{"compound": "MoCrCo2", "space_group": "P4/mmm", "method": "DFT (r2SCAN)", "Re(ε) at 633 nm": 1.2, "imaginary part of the dielectric function at 633 nm": 38}
{"compound": "YPdPtAl", "space_group": "P63mc", "method": "DFT (r2SCAN)", "Re(ε) at 633 nm": -6.4, "imaginary part of the dielectric function at 633 nm": 9.7}
{"compound": "Sc2PtAu", "space_group": "Amm2", "method": "DFT (r2SCAN)", "Re(ε) at 633 nm": -3.5, "imaginary part of the dielectric function at 633 nm": 14}
{"compound": "tetragonal LaY2Au3", "space_group": "#123", "method": "DFT (r2SCAN)", "Re(ε) at 633 nm": -4.2, "imaginary part of the dielectric function at 633 nm": 10}